a regular Ge-Ge bond with added 2 F near the interface of GeO2 on Ge(001), 1.1 Å into the Ge from interface 1; HISS (remark: one site in one model; shallow levels aren't counted); charge state stable for all Fermi levels in the Ge band gap: 0.00 e